Task: estimate the DFT-PBE result for scandium lanthanum boride (Sc3LaB) in Pm-3m, No. 221 (in the unit cell of Sc3LaN).
Answer: density of states within about 0.2 eV of the Fermi energy 1.221 states/eV per atom

Task: estimate the DFT-PBEsol result for cobalt nickel silicide (CoNiSi4) in R-3m, No. 166 (+1.5% strain applied along the [0001] axis).
Answer: density of states within about 0.2 eV of the Fermi energy 0.182 states/eV per atom, energy relative to the unstrained structure 2.497 meV/atom and uniaxial stress σ (positive in tension) 4.234 GPa

Task: estimate the DFT-PBE result for IrRh intermetallic in Pmmm, No. 47 (-0.5% strain applied along the [001] axis).
Answer: density of states within about 0.2 eV of the Fermi energy 1.161 states/eV per atom, energy relative to the unstrained structure 0.544 meV/atom and uniaxial stress σ (positive in tension) -2.481 GPa

Q: What does WC give for LaPt intermetallic in Cmcm, No. 63 (in the unit cell of LaAu)?
A: The density of states within about 0.2 eV of the Fermi energy is 0.756 states/eV per atom and the average vF is 5.293 10⁵ m/s.

Q: What does revTPSS give for TiTaSiGe in Pmmm, No. 47 (under biaxial strain of -3% in the (010) plane)?
A: The density of states within about 0.2 eV of the Fermi energy is 0.433 states/eV per atom.

Task: estimate the DFT-r2SCAN result for Sn2CGe in P-6m2, No. 187.
Answer: density of states within about 0.2 eV of the Fermi energy 0.608 states/eV per atom

Q: What does DFT-PBE give for Zr3MoC4 in C2/m (+1.5% uniaxial strain along [001])?
A: The density of states within about 0.2 eV of the Fermi energy is 0.356 states/eV per atom, the energy relative to the unstrained structure is 3.456 meV/atom and the uniaxial stress σ (positive in tension) is 5.971 GPa.

Task: estimate the rev-vdW-DF2 result for CuGe2SnO5 in P3m1, No. 156.
Answer: density of states within about 0.2 eV of the Fermi energy 0.259 states/eV per atom

Task: estimate the DFT-PBEsol result for WReSe2Te2 in P-6m2, No. 187.
Answer: density of states within about 0.2 eV of the Fermi energy 0.468 states/eV per atom and maximum spin magnetic moment on a single atom 0.000 μ_B

Task: estimate the DFT-r2SCAN result for NaAg2 intermetallic in Fd-3m, No. 227.
Answer: density of states within about 0.2 eV of the Fermi energy 0.278 states/eV per atom

Q: What does DFT-PBE give for Ag3Sn intermetallic in P-6m2, No. 187 (at 2.5 gigapascals)?
A: The density of states within about 0.2 eV of the Fermi energy is 0.260 states/eV per atom and the average vF is 12.41 10⁵ m/s.

Q: What does DFT (LDA) give for PtSn intermetallic in Pm-3m, No. 221?
A: The density of states within about 0.2 eV of the Fermi energy is 0.486 states/eV per atom, the average vF is 7.546 10⁵ m/s, the G_VRH is 13.69 GPa, the isotropic Young's modulus in the Voigt–Reuss–Hill (VRH) scheme is 39.92 GPa, the elastic constant C11 is 177.0 GPa and the elastic constant C12 is 152.0 GPa.

Q: What does DFT-r2SCAN give for Bi2SbS3 in P-3m1, No. 164 (in the unit cell of Bi2SbSe3)?
A: The density of states within about 0.2 eV of the Fermi energy is 0.599 states/eV per atom.

Task: estimate the DFT-PBEsol result for MnP-type NiSi (under biaxial strain of +1% in the (001) plane).
Answer: density of states within about 0.2 eV of the Fermi energy 0.248 states/eV per atom, energy relative to the unstrained structure 2.631 meV/atom and avg. in-plane stress (+ = tension) 3.418 GPa

Task: estimate the RPBE result for CoHf2 intermetallic in Fm-3m, No. 225.
Answer: density of states within about 0.2 eV of the Fermi energy 0.843 states/eV per atom, average vF 3.562 10⁵ m/s, G_VRH 27.86 GPa, isotropic Young's modulus in the Voigt–Reuss–Hill (VRH) scheme 77.91 GPa, elastic constant C11 236.5 GPa and elastic constant C12 73.24 GPa

Q: What does DFT-PBEsol give for NbWSi4 in C2/m?
A: The density of states within about 0.2 eV of the Fermi energy is 0.259 states/eV per atom.

Task: estimate the DFT-PBEsol result for bct Sn in I4/mmm, No. 139.
Answer: density of states within about 0.2 eV of the Fermi energy 0.536 states/eV per atom, average vF 15.27 10⁵ m/s, G_VRH 13.72 GPa, isotropic Young's modulus in the Voigt–Reuss–Hill (VRH) scheme 38.03 GPa, elastic constant C11 62.12 GPa and elastic constant C12 47.48 GPa
When Sn (I41/amd) is measured, the shear modulus is 20.8 GPa. When Sn (β, I41/amd) is measured, the Young's modulus is 50 GPa.

Task: estimate the SCAN result for MgAl2 in Fd-3m (+1.5% biaxial strain in the (001) plane).
Answer: density of states within about 0.2 eV of the Fermi energy 0.336 states/eV per atom, energy relative to the unstrained structure 2.435 meV/atom and avg. in-plane stress (+ = tension) 1.450 GPa

Task: estimate the DFT-PBE result for barium scandium zirconium sulfide (BaSc2ZrS4) in C2/m, No. 12 (under biaxial strain of -0.75% in the (001) plane).
Answer: density of states within about 0.2 eV of the Fermi energy 0.390 states/eV per atom, energy relative to the unstrained structure 1.045 meV/atom and avg. in-plane stress (+ = tension) -0.984 GPa

Task: estimate the DFT (LDA) result for ZrOHCl in Pmm2, No. 25.
Answer: density of states within about 0.2 eV of the Fermi energy 0.612 states/eV per atom and average vF 2.212 10⁵ m/s

Q: What does revTPSS give for Ir6AgNi intermetallic in P-6m2, No. 187?
A: The density of states within about 0.2 eV of the Fermi energy is 1.480 states/eV per atom, the spin polarisation of the electronic states near the Fermi level is -20.86 % and the maximum spin magnetic moment on a single atom is 0.776 μ_B.

Q: What does LAK give for Ir4GeSi3 in Pm, No. 6?
A: The density of states within about 0.2 eV of the Fermi energy is 0.458 states/eV per atom.

Q: What does DFT-PBEsol give for a 2D sheet of copper telluride (CuTe) (biaxially strained in plane by +0.5%)?
A: The density of states within about 0.2 eV of the Fermi energy is 0.323 states/eV per atom.

Q: What does LAK give for RhIrAl2 in P4/mmm?
A: The density of states within about 0.2 eV of the Fermi energy is 0.280 states/eV per atom and the average vF is 4.603 10⁵ m/s.